bond scission of adsorbed HCHO that gives CH₂* and O* on iridium (100); harmonic transition-state theory on r2SCAN+rVV10//rev-vdW-DF2 (remark: the same calculation in rev-vdW-DF2 missed its lab check on barriers); log10(k1/s⁻¹), forward step, T = 200 °C: 3.5; log10(k1/s⁻¹), forward step, T = 300 °C: 5.3; log10(k1/s⁻¹), forward step, T = 400 °C: 6.5; log10 of the backward rate constant in site⁻¹ s⁻¹ at 300 °C and unit coverages: 3.5; log10 of the probability of reaction per surface impingement from the gas at 300 °C: 0.0